one N atom on free-standing monolayer h-BN with a single B vacancy whose 3 rim atoms are replaced by O
functional: r2SCAN+rVV10
remark: barely checked against measurements; bonds of the sheet break open; a lower state that displaces an atom of the sheet isn't counted
formation energy at the deepest site with ½ N2 as reference: 4.35 eV
energy of the most stable site referenced to the pristine-sheet adatom: -0.25 eV

titanium diboride [P6/mmm], Mn at the B position (MnB), element-rich limits at μi = μi(pure element) or where a vacancy formation energy reaches zero, other compounds neglected
functional: RPBE on r2SCAN geometries
remark: not checked against measurements; may not be converged with the cell's size
dissolution energy of Mn from bulk Mn (Ti-rich): 4.21 eV
dissolution energy of Mn from bulk Mn (B-rich): 5.77 eV

a free-standing (001) film of 6 cation layers cut from antipolar orthorhombic (Pbca) Hf0.5Zr0.5O2, indexed on a 10.0 × 5.2 × 5.1 Å cell, Hf and Zr in alternate planes, bare, doped with 1 Sr for Hf and 1 O vacancy per 53 Å² cell, dopants in the second cation layer
functional: PBEsol on r2SCAN+rVV10 geometries
remark: not checked against measurements; includes a lasting rearrangement of the host
solution energy with chemical potentials set by B1 SrO and m-HfO2: -0.438 eV per Sr
change in E_vac(dopant side) − E_vac(far side) due to doping: 1.89 eV

H interstitial near the o-HfO2(100)/a-SiO2 interface, 4.0 Å into orthorhombic HfO2 from interface 2, bonded to 1 O in charge state +1 and to 3 Hf in charge state -1
functional: HISS
remark: one site in one model; the H stays a proton, with its electrons on the stack's own atoms; the same calculation in HSE06 missed its lab check
effective correlation energy U for defect charge q = 0: -2.60 eV

β-Si3N4(10-10) with 4.5 NH2 and 4.5 NH per nm², etch step (*N)SiF3 + H2O(g) → *NH + SiF3(OH)(g) (H2O breaking the last Si-N back bond; once the site has reacted with 2 HF; the site also has a dative bond to *NH2), 1.32 nm² cell
functional: r2SCAN+rVV10
remark: not checked against measurements; the by-product is still bonded
relative energy of the adsorbed product state (separated reactants = 0): -1.15 eV
desorption energy E_des of the volatile product: 1.09 eV

reaction of Ta(CH3)2Cl2I with HI to form Ta(CH3)Cl2I2 and CH4 in the gas phase
functional: PW6B95-D3(BJ)//ωB97X-D3(BJ)
remark: the same calculation in ωB97M-V missed its lab check on transition metals' reaction enthalpies
enthalpy change of the reaction at 298 K: -135.2 kJ mol⁻¹

tetragonal P4mm PbZr0.5Ti0.5O3(001) ferroelectric capacitor with V(001) electrodes under short-circuit boundary conditions, 16 cation planes thick, ending in (Zr,Ti)O2 below and PbO above, ordered alloy, bcc V strained to fit the film, single domain, polarized toward the top interface
functional: r2SCAN+rVV10
remark: the same calculation in HSE06 missed its lab check; the electrode is strained by up to 5.3%; a band edge is near the Fermi level in r2SCAN+rVV10, so carriers may spill into the film
electron SBH at the interface on the tail side of the polarization vector: 0.17 eV
electron barrier height for polarization directed toward the interface: 0.65 eV
EF − EV at the interface that the polarisation points away from: 2.63 eV
hole injection barrier at the electrode to which the polarization points: 2.15 eV

titanium trialuminide [I4/mmm], free-standing 1.58 nm diameter [100] nanowire, D0₂₂ phase, 48 atoms per 1D unit cell, Al36Ti12
functional: RPBE on rescaled r2SCAN geometries
remark: not checked against measurements
formation energy per atom relative to the parent bulk crystal at 0 K: 0.467 eV per atom
effective surface energy γ_eff at 0 K (excess energy per nominal area): 1.84 J/m²